Computed values

With ωB97X-D3(BJ), we obtain for gaseous Ca(OH)⁻ (singlet, anion of: hydroxocalcium) a Ca–O separation of 2.045 Å.